Calculated properties

low-density amorphous structure of InGaZnO₄ at 4.75 grams per cubic centimetre, O atom (neighbours Ga at 1.88 Å (which has 4 O), In at 2.07 Å (5 O), Ga at 2.14 Å (5 O), In at 2.42 Å (4 O); 3.25 Å from the defect) at an O vacancy (charge +1; the missing O was bonded to 1 In, 1 Ga and 1 Zn; nearest metals Zn at 1.9 Å, In at 2.1 Å, Ga at 2.1 Å, Ga at 3.1 Å and Zn at 3.7 Å)
functional: LAK on r2SCAN geometries
remark: a learned potential made the glass; this form is never the stable one in HSE06
s-channel spin population in the atom's projector augmented-wave sphere: 0.004 electrons
α minus β p-electron population in the atom's PAW sphere: 0.040 electrons